First-principles data

Task: estimate the DFT-r2SCAN result for Na2AuSb (Cmcm, no. 63).
Answer: calculated widest DOS gap near the Fermi level EF 0.522 eV and calculated HOMO-LUMO gap 0.522 eV